DFT results

compound, space group, case, theory, longest distance from H to its first shell of neighbours [Å], change in volume [%]
triclinic C14H6Mn2O6, "P-1, triclinic", at 3 GPa, HSE06+D3, 1.075, -15.10